With r²SCAN+rVV10, we obtain for an unsupported (111) nanosheet comprising 5 cationic layers of m-HfO2 (P21/c) (adsorbate density 4 HF/49 Å² on each face) (remark: not checked against measurements; sensitive to the arrangement of H) a magnitude of the difference between its faces' vacuum levels of 0.00 eV and a change in ionisation energy from the bare film (from the bulk band edge, mean of both faces) of 0.48 eV. With PBEsol on r²SCAN+rVV10 geometries, we obtain for an unsupported (001) nanosheet comprising 6 cationic layers of m-ZrO2 (P21/c) (adsorbate density 4 H2O/27 Å² on each face) (remark: not checked against measurements; some molecules are loosely bound and turn easily; sensitive to the arrangement of H) a magnitude of the difference between its faces' vacuum levels of 0.01 eV. Calculations on a substrate-free Hf0.5Zr0.5O2 film with a thickness of 8 cation layers, cut parallel to the (110) plane of the polar Pca21 crystal (3 H2O adsorbed for every 37 Å² of each face, alternately stacked Hf and Zr planes, polar direction parallel to c) with r²SCAN+rVV10 (remark: not checked against measurements; sensitive to the arrangement of H) yield a magnitude of the difference between its faces' vacuum levels of 0.01 eV and a change in ionisation energy from the bare film (from the bulk band edge, mean of both faces) of -0.31 eV.